We ran HSE12s on a neutral Se monovacancy (site 1 of 2) in NiPd3Se6 (#146) (30-atom host supercell) and found that its density of states within about 0.4 eV of the Fermi level is 0.394 states/eV per atom.
When CrTa3 (#225) is calculated with r2SCAN-L, the density of states within about 0.4 eV of the Fermi level is 1.250 states/eV per atom.
We ran r²SCAN on Al4IrRh (#123) and found that its density of states within about 0.4 eV of the Fermi level is 0.304 states/eV per atom.
When Cl substituting for I (site 2 of 3) in La6Ge3I5 (P-1) (1 in 10) is calculated with r²SCAN, the density of states within about 0.4 eV of the Fermi level is 0.248 states/eV per atom.